First-principles data

At the SevenNet-0+D3(BJ) (machine-learned potential) level, ordered RbLaS0.5Se1.5 (space group #156) shows a lowest Γ-point phonon frequency excluding acoustic modes (imaginary reported as negative) of 33.06 cm^-1.
At the r2SCAN meta-GGA level, ordered Mg0.2Zn0.8Se0.2Te0.8 (space group #44) shows a volume per atom of 28.2 Å³/atom.
At the r2SCAN meta-GGA level, Ba2Ca4Sr3Mg3 intermetallic (space group #12) shows a density ρ of 2.439 g/cc, an average nearest-neighbor distance of 3.636 angstrom, a unit cell dimension a of 17.67 angstrom, a b-axis length of 5.869 angstrom, a c-axis length of 10.12 angstrom and an interaxial angle β in the conventional cell of 90.55 deg.
At the PET-OMAD-S (machine-learned potential) level, Si5C (space group #44) (under 1.5 GPa) shows a volume per atom of 16.0 Å³/atom.
At the DFT (PBEsol) level, Pt4GaSi (platinum gallium silicide) (space group #123) shows a near-Fermi-level density of states (DOS, window half-width ≈ 0.2 eV) of 0.151 states/eV per atom, an isotropic shear modulus μ (Hill approximation) of 76.65 GPa, an isotropic Young's modulus in the Voigt–Reuss–Hill (VRH) scheme of 205.6 GPa, a second-order elastic constant C11 of 314.4 GPa, a second-order elastic constant C12 of 194.6 GPa and a second-order elastic constant C13 of 146.2 GPa.
According to HSEsol+SOC, PtPdGeSi (space group #31) has a computed band gap E_g of 0.00 eV.
According to DFT (PBEsol), TiVNb2N2 (space group Imm2) has an enthalpy of formation of -1.04 eV atom⁻¹.
At the TM level, MgMoAu2 intermetallic (space group #123) shows a volume per atom of 16.4 Å³/atom.
According to mBJ, AgZnAsO4 (space group I-4) (+1.5% biaxial strain in the (001) plane) has a computed min. direct gap of 3.366 eV.
According to DFT (PBEsol), AlB2N3 (space group #44) has a volume per atom of 7.2 Å³/atom.
According to BEEF-vdW, Ba2SrO3 (barium strontium oxide) (space group #71) (remark: doubtful) has a hole conductivity effective mass (directional harmonic mean) of 1.047 m_0.
According to r2SCAN meta-GGA, LiSbTe2 (space group #166) has an enthalpy of formation of -0.50 eV atom⁻¹.
At the PET-OMat-S (machine-learned potential) level, Ga2S2Se (space group Cc) shows a lowest Γ-point phonon frequency excluding acoustic modes (imaginary reported as negative) of 56.39 cm^-1.
According to r2SCAN meta-GGA, MgIr2Ga intermetallic (space group #123) (under biaxial strain of -0.75% in the (100) plane) has a volume per atom of 13.9 Å³/atom.
According to HSE06 hybrid DFT, W2SO5 (space group #99) (under biaxial strain of +0.5% in the (110) plane) has a volume per atom of 19.4 Å³/atom.
At the HSE06 hybrid DFT level, Li2NaTa3O9 (lithium sodium tantalum oxide) (space group #164) shows a computed band gap E_g of 3.72 eV.